Calculated properties

With r2SCAN meta-GGA, we obtain for a hydrogen interstitial in Al₄Tm₃ in Immm (remark: 4f moments left out) an E_b of one added H atom of 0.85 eV, a volume change on inserting one H atom of 1.1 Å³ and a net cell magnetic moment change ΔM for one added H atom of -1.24 μ_B.